Crystal	Symmetry	Case	Theory	Result
Pt (platinum)	Fm$\bar{3}$m	isolated 0.39 nm thick (100) slab, 2-atomic-layer-thick film	GGA-PBEsol	relaxed interlayer distance between layers 1 and 2 from the top 1.859 Å
Al (aluminum)	Fm$\bar{3}$m	isolated 0.69 nm thick (111) slab, thickness: 3 atomic layers, adsorbate: O (ordered, top side only), coverage: 7.3 atoms/nm²	r²SCAN	relaxed interlayer distance between layers 1 and 2 from the top 2.353 Å; relaxed interlayer distance between layers 2 and 3 from the top 2.313 Å
Mo (molybdenum)	Im$\bar{3}$m	isolated 0.67 nm thick (110) slab, 3-atomic-layer-thick film	r²SCAN	relaxed interlayer distance between layers 1 and 2 from the top 2.147 Å; relaxed interlayer distance between layers 2 and 3 from the top 2.147 Å
CuAl$_{2}$ (copper dialuminide)	I4/mcm	isolated 1.98 nm thick (110) slab, slab of 19 atomic layers cleaved to leave Al 0.77 Å above the underlying Cu plane on each face	r²SCAN	relaxed interlayer distance between layers 1 and 2 from the top 0.484 Å; relaxed interlayer distance between layers 2 and 3 from the top 0.712 Å; relaxed interlayer distance between layers 3 and 4 from the top 1.402 Å
RuAl (ruthenium aluminide)	Pm$\bar{3}$m	isolated 1.04 nm thick (100) slab, ordered array of 5.6 chlorine adatoms per nm² on the upper face of 7 atomic layers ending in aluminum on both sides	r²SCAN	relaxed interlayer distance between layers 1 and 2 from the top 1.356 Å; relaxed interlayer distance between layers 2 and 3 from the top 1.533 Å; relaxed interlayer distance between layers 3 and 4 from the top 1.486 Å